With r2SCAN+rVV10, we obtain for a wurtzite-phase Al0.67Sc0.33N(0001) capacitor with IrO2-terminated SrIrO3(001) top and bottom electrodes shorted together (8 cation planes thick, ordered alloy with zigzag chains of the rarer cation, cubic perovskite SrIrO3 strained to fit the film, single domain, polarity named as it started, at the interface that the polarization points toward) (remark: not checked against measurements; the electrode is strained by up to 5.1%; the film didn't stay uniform, so its phase and any polarization are only the starting ones; an electrode reconstructed; an interface reacted) a surface density of contacts between the film's Al and the electrode's O of 7.2 per nm², a closest Al(film)···O(electrode) contact of 1.79 Å, an average Al–O contact length (Al in the film, O in the electrode) of 1.82 Å, a surface density of contacts between the film's Sc and the electrode's O of 4.8 per nm², a closest Sc(film)···O(electrode) contact of 1.98 Å and an average Sc–O contact length (Sc in the film, O in the electrode) of 2.07 Å.